Compound; Space group; System; Functional; Remark; Result; experiment
PbBi2TiO6; Pmm2; -; SevenNet-0 (machine-learned potential); -; ΔHf -1.7 eV per atom; -
Mg4O5Zn; C2/m, No. 12; -; DFT-PBEsol; -; ΔHf -2.6 eV per atom; -
AlAs4Ga3; P3m1, No. 156; at 2 GPa; HSEsol; -; theoretical minimum direct band gap 1.320 eV; Ga0.75Al0.25As (alloy, F-43m): band gap = 1.81 eV (film, 300 K, direct, reflectivity)
Si2O3H2; R-3; -; DFT (r2SCAN); -; theoretical Eg 6.9 eV; -
In4SSe3; P-3m1, No. 164; P-3m1 order with 17% unlike pairs; PET-OMAD-S+D3(BJ) (machine-learned potential); -; "Voigt–Reuss–Hill shear modulus 17.15 GPa; Hill Young's modulus EH 44.38 GPa; max. Γ phonon freq. (computed cell) 270.6 1/cm; energy relative to the P3m1 ordering 0.363 meV per atom"; -
MoSe2Te2W; P-6m2, No. 187; -0.75% biaxial strain in the (0001) plane; PBE+D3(BJ); -; theoretical Eg 0.6 eV; -
demicheleite-(Br) (BiSBr); Pnma; -4.5% biaxial strain in the (100) plane; PBE+D3(BJ); -; "longest S–neighbour distance in the first coordination sphere 2.696 Å; strain perpendicular to the (100) plane 3.854 %"; -
Al2C4Ta3W3; P-3m1, No. 164; -; PET-OMat-S (machine-learned potential); without LO-TO splitting; highest Γ-point phonon frequency 688 1/cm; -
HfN3NbZr; P-3m1, No. 164; -; DFT-PBEsol; -; ΔHf -1.7 eV per atom; -
tungsten(IV) sulfide; P63/mmc, No. 194; -1% biaxial strain in the (0001) plane; PBE+D3(BJ); -; "strain energy 3.358 meV per atom; mean biaxial stress (tension positive) -3.139 GPa"; -
hafnium(IV) sulfide; Fm-3m, No. 225; -; SevenNet-l3i5 (machine-learned potential); -; average volume per atom 20 Å³ per atom; -
carbon dioxide; P3121, No. 152; at 4 GPa; PBE0@PBE; -; theoretical minimum direct band gap 9.671 eV; -
AgNbS3; R3c, No. 161; -; DFT (r2SCAN); -; theoretical minimum direct band gap 0.896 eV; -
Ni6Pd; Immm, No. 71; -0.8% biaxial strain in the (010) plane; DFT-PBEsol; -; "lattice parameter a 2.508 Å; cell length b 3.497 Å; lattice constant c 17.54 Å; ρ 9.903 g cm⁻³; average nearest-neighbor distance ⟨dNN⟩ 2.418 Å; shortest Ni nearest-neighbour distance 2.401 Å"; -
CdPbSe2; P3m1, No. 156; at 2 GPa; HSE06@PBE; -; theoretical Eg 1.3 eV; -
LaLi2Pb; Fm-3m, No. 225; -; DFT-PBE; -; average volume per atom 23 Å³ per atom; -